| formula | space group | case | method | remark | result |
|---|---|---|---|---|---|
| NbWMoSi6 | Fmm2 | neutral O interstitial, 27-atom cell | GGA-PBEsol | - | DOS within ~0.4 eV of EF 0.241 states/eV per atom |
| FeNi3O4 | Pm-3m, No. 221 | - | SevenNet-l3i5 (machine-learned potential) | not the ground state | polycrystalline shear wave velocity 3.834 km s⁻¹; Debye characteristic temperature from elastic data 600.3 K |
| SrZrO2 | R3m | - | GGA-PBE | doubtful: it includes the strain energy of another functional's geometry | E_form -2.49 eV per atom |
| ZrAsBr | P3m1, No. 156 | - | HSEsol | - | computed band gap 1.98 eV |
| tellurium(IV) oxide | P212121, No. 19 | (010) facet, 9.9 Å film | HSE06@PBE | - | electron affinity χ 2.35 eV |
| YSc2InN4 | Pmmm | O substituting for N (next to 2 In, 2 Sc and 2 Y), 1 in 16 | GGA-PBEsol | - | a-axis length 3.268 Å; b 4.663 Å; length of lattice vector c 6.458 Å; average distance from the dopant site to its 6 nearest neighbors 2.356 Å; volume change per atom -0.296 % |
| ThPd2Si2 | - | (100) thin film, about 10 Å thick, with Mn for the outermost Pd | r²SCAN | - | net magnetic moment μ 0.57 μ_B/atom |
| HfSi2N4 | Cc, No. 9 | - | GGA-PBE | - | average ε∞ 6.339 |